DFT results

Calculations on CaMg2CdSe4 [I4/mmm] with PBEsol yield a formation energy of -1.2 eV per atom.

With PBEsol, we obtain for Fe2CoNi4 [I4/mmm] a formation energy of 0.0 eV per atom.